Relaxed structures from a DFT study of the reaction Zn(CH3)2(g) → ZnCH3* + CH3* (dissociative adsorption; ZnCH3 goes to the Sb atom and CH3 to the Ga atom) at two bonded surface atoms (bare Ga and bare Sb) on clean GaSb(110)

They can include metastable forms and reference structures, such as a clean host or a free molecule. Learned potentials proposed many of the starting structures, and made any amorphous part.

A slab (C2Ga30H18Sb30Zn), relaxed in r2SCAN+rVV10 with the first 24 atoms held:
81
Lattice="12.9505 0 0 0 12.2098 0 0 0 27.5" pbc="T T F"
H 2.158 3.586 6
H 6.475 3.586 6
H 10.792 3.586 6
H 2.158 9.691 6
H 6.475 9.691 6
H 10.792 9.691 6
H 0 0.906 6.122
H 4.317 0.906 6.122
H 8.634 0.906 6.122
H 0 7.011 6.122
H 4.317 7.011 6.122
H 8.634 7.011 6.122
Ga 0 0 7.404
Ga 4.317 0 7.404
Ga 8.634 0 7.404
Sb 2.158 4.579 7.404
Sb 6.475 4.579 7.404
Sb 10.792 4.579 7.404
Ga 0 6.105 7.404
Ga 4.317 6.105 7.404
Ga 8.634 6.105 7.404
Sb 2.158 10.684 7.404
Sb 6.475 10.684 7.404
Sb 10.792 10.684 7.404
Ga 2.159 2.972 9.519
Ga 6.476 2.974 9.521
Ga 10.791 2.974 9.521
Ga 2.159 9.077 9.518
Ga 6.475 9.077 9.52
Ga 10.791 9.077 9.52
Sb -0.001 1.448 9.575
Sb 4.318 1.448 9.575
Sb 8.634 1.447 9.574
Sb 0 7.553 9.572
Sb 4.317 7.552 9.572
Sb 8.633 7.551 9.576
Sb 2.158 4.474 11.71
Sb 6.475 4.477 11.712
Sb 10.792 4.477 11.712
Ga 0 6.008 11.693
Ga 4.317 6.007 11.693
Ga 8.634 6.012 11.706
Sb 2.159 10.589 11.705
Sb 6.477 10.582 11.711
Sb 10.791 10.582 11.711
Ga 4.321 12.118 11.705
Ga 8.634 12.119 11.704
Ga 12.947 12.118 11.704
Sb 0 1.465 13.85
Sb 8.634 1.476 13.842
Sb 0 7.559 13.831
Sb 4.316 7.558 13.831
Sb 4.317 1.464 13.85
Ga 2.159 3.006 13.941
Ga 6.474 3.013 13.947
Ga 10.794 3.014 13.947
Sb 8.634 7.564 13.855
Ga 2.158 9.095 13.912
Ga 6.472 9.102 13.934
Ga 10.795 9.103 13.934
Ga 8.634 5.571 15.547
Ga 4.34 11.671 15.527
Ga 8.633 11.685 15.512
Ga 12.927 11.671 15.527
Ga 0.005 5.616 15.587
Ga 4.313 5.615 15.586
Sb 2.159 4.272 16.284
Sb 6.473 4.284 16.294
Sb 10.796 4.284 16.294
Sb 2.158 10.394 16.255
Sb 6.49 10.382 16.286
Sb 10.776 10.381 16.286
H 12.586 7.642 17.13
H 4.667 7.652 17.128
Zn 2.153 7.532 17.794
C 0.232 7.432 18.026
C 4.074 7.433 18.025
H 4.397 6.47 18.431
H 12.861 6.474 18.444
H 4.371 8.204 18.745
H 12.887 8.211 18.739

A slab (C2Ga30H18Sb30Zn), relaxed in r2SCAN+rVV10 with the first 24 atoms held:
81
Lattice="12.9505 0 0 0 12.2098 0 0 0 27.5" pbc="T T F"
H 2.158 3.586 6
H 6.475 3.586 6
H 10.792 3.586 6
H 2.158 9.691 6
H 6.475 9.691 6
H 10.792 9.691 6
H 0 0.906 6.122
H 4.317 0.906 6.122
H 8.634 0.906 6.122
H 0 7.011 6.122
H 4.317 7.011 6.122
H 8.634 7.011 6.122
Ga 0 0 7.404
Ga 4.317 0 7.404
Ga 8.634 0 7.404
Sb 2.158 4.579 7.404
Sb 6.475 4.579 7.404
Sb 10.792 4.579 7.404
Ga 0 6.105 7.404
Ga 4.317 6.105 7.404
Ga 8.634 6.105 7.404
Sb 2.158 10.684 7.404
Sb 6.475 10.684 7.404
Sb 10.792 10.684 7.404
Ga 2.161 2.972 9.518
Ga 6.472 2.972 9.518
Ga 10.792 2.971 9.517
Ga 2.156 9.079 9.521
Ga 6.478 9.079 9.521
Ga 10.792 9.079 9.521
Sb 0 1.448 9.575
Sb 4.316 1.445 9.572
Sb 8.633 1.448 9.576
Sb 4.317 7.556 9.572
Sb 8.634 7.551 9.575
Sb 12.949 7.551 9.575
Sb 2.161 4.476 11.708
Sb 6.472 4.476 11.709
Sb 10.791 4.471 11.711
Ga -0.001 6.004 11.699
Ga 4.316 6.015 11.699
Ga 8.633 6.004 11.699
Sb 2.155 10.586 11.709
Sb 6.477 10.586 11.709
Sb 10.792 10.589 11.709
Ga 0.001 12.122 11.708
Ga 4.316 12.114 11.696
Ga 8.632 12.122 11.708
Sb 4.315 1.423 13.843
Sb 0.003 7.569 13.835
Sb 4.316 7.603 13.824
Sb 8.63 7.57 13.835
Sb 0.005 1.457 13.864
Sb 8.626 1.458 13.865
Ga 2.178 2.987 13.923
Ga 6.453 2.987 13.925
Ga 10.791 2.992 13.934
Ga 2.147 9.129 13.945
Ga 6.485 9.13 13.946
Ga 10.792 9.104 13.926
Ga 4.316 5.62 15.505
Ga 8.657 5.587 15.527
Ga 12.926 5.586 15.528
Ga 0.004 11.658 15.544
Ga 8.627 11.659 15.544
Ga 4.315 11.78 15.718
Sb 2.164 4.317 16.251
Sb 6.469 4.32 16.252
Sb 10.791 4.267 16.292
Sb 2.154 10.364 16.297
Sb 6.477 10.365 16.297
Sb 10.791 10.367 16.279
H 3.388 1.262 17.129
H 5.217 1.294 17.076
C 4.319 1.288 17.701
H 4.355 0.491 18.444
Zn 4.319 3.078 18.51
H 4.29 5.56 18.995
C 4.323 4.657 19.608
H 5.225 4.698 20.223
H 3.455 4.668 20.271

A slab (C2Ga30H18Sb30Zn), relaxed in r2SCAN+rVV10 with the first 24 atoms held:
81
Lattice="12.9505 0 0 0 12.2098 0 0 0 27.5" pbc="T T F"
H 2.158 3.586 6
H 6.475 3.586 6
H 10.792 3.586 6
H 2.158 9.691 6
H 6.475 9.691 6
H 10.792 9.691 6
H 0 0.906 6.122
H 4.317 0.906 6.122
H 8.634 0.906 6.122
H 0 7.011 6.122
H 4.317 7.011 6.122
H 8.634 7.011 6.122
Ga 0 0 7.404
Ga 4.317 0 7.404
Ga 8.634 0 7.404
Sb 2.158 4.579 7.404
Sb 6.475 4.579 7.404
Sb 10.792 4.579 7.404
Ga 0 6.105 7.404
Ga 4.317 6.105 7.404
Ga 8.634 6.105 7.404
Sb 2.158 10.684 7.404
Sb 6.475 10.684 7.404
Sb 10.792 10.684 7.404
Ga 2.158 2.973 9.517
Ga 6.476 2.973 9.518
Ga 10.792 2.973 9.52
Ga 2.161 9.077 9.519
Ga 6.472 9.077 9.519
Ga 10.792 9.074 9.516
Sb 0 1.447 9.574
Sb 4.317 1.448 9.575
Sb 8.633 1.447 9.574
Sb 4.317 7.548 9.577
Sb 0.001 7.552 9.575
Sb 8.632 7.552 9.575
Sb 2.157 4.479 11.704
Sb 6.476 4.479 11.706
Sb 10.792 4.483 11.707
Ga 0.001 6.015 11.706
Ga 4.317 6.007 11.705
Ga 8.632 6.015 11.707
Sb 2.16 10.581 11.71
Sb 6.473 10.581 11.71
Sb 10.792 10.581 11.702
Ga -0.001 12.111 11.698
Ga 4.317 12.117 11.704
Ga 8.634 12.111 11.698
Sb 4.317 1.463 13.849
Sb 8.636 1.461 13.838
Sb 12.949 1.46 13.839
Sb 4.316 7.542 13.847
Ga 2.156 2.996 13.918
Ga 6.478 2.996 13.92
Ga 10.793 3.002 13.925
Sb 0.003 7.575 13.851
Sb 8.63 7.575 13.852
Ga 2.174 9.105 13.937
Ga 6.458 9.104 13.937
Ga 10.792 9.112 13.929
Ga 8.646 5.581 15.538
Ga 12.938 5.581 15.537
Ga 4.317 11.677 15.534
Ga 8.64 11.678 15.523
Ga 12.946 11.677 15.524
Ga 4.318 5.723 15.747
Sb 2.134 4.262 16.251
Sb 6.499 4.261 16.253
Sb 10.793 4.27 16.281
Sb 2.154 10.391 16.283
Sb 6.481 10.393 16.283
Sb 10.792 10.382 16.283
H 4.446 7.698 16.911
C 4.317 7.14 17.844
H 3.377 7.505 18.268
Zn 4.309 5.216 18.358
H 5.159 7.469 18.463
H 4.331 2.786 18.98
C 4.295 3.713 19.554
H 3.386 3.71 20.158
H 5.158 3.74 20.222
